First-principles data

RPBE predicts that the (0001) surface of TiPt3 [P63/mmc] has an O adsorption energy (RPBE) of 0.25 eV, an energy of adsorption of CO (GGA-RPBE) of -1.23 eV and a RPBE adsorption energy of O relative to that of CO of 1.48 eV.
r2SCAN+U+rVV10 gives orthorhombic CoMnO4 [Pmm2, No. 25] a computed electronic band gap of 0.70 eV.
HSE06 hybrid DFT predicts that monoclinic Ge2HoNaTe4 [Pm, No. 6] (remark: 4f levels left out) has a computed electronic band gap of 1.23 eV.
r2SCAN meta-GGA predicts that hexagonal NPt4Re2 [P63/mmc, No. 194] has a bulk elastic modulus of 312 GPa.
r2SCAN meta-GGA predicts that the (011) surface of Bi4Sc3InO16 [P2] has a surface energy σ of 1.17 J/m^2.
HSE06 hybrid DFT predicts that MgS [P4mm] has a computed electronic band gap of 1.20 eV.
r2SCAN meta-GGA predicts that rhombohedral LuO4Pu [R-3m, No. 166] has a bulk elastic modulus of 202 GPa.
r2SCAN meta-GGA gives the (111) facet of orthorhombic Ge3Zr2 [Pmmn, No. 59] a surface energy σ of 1.15 J/m^2.
r2SCAN+rVV10 predicts that the (010) facet of orthorhombic ordered Na0.5Li0.5NbTe2 [Pnnm, No. 58] (remark: may be polar) has a surface energy σ of 0.86 J/m^2.
r2SCAN meta-GGA gives tetragonal KMo14Sb4 [P4/mmm, No. 123] a bulk elastic modulus of 82 GPa.
r2SCAN meta-GGA predicts that ZrNbSi3Se [Cmcm] has a volume per atom of 17.1 Å^3/atom.
r2SCAN meta-GGA gives monoclinic Al24Ge4O48SnTc [Cm, No. 8] a modulus of elasticity in shear of 102 GPa and a Young's modulus of 260 GPa.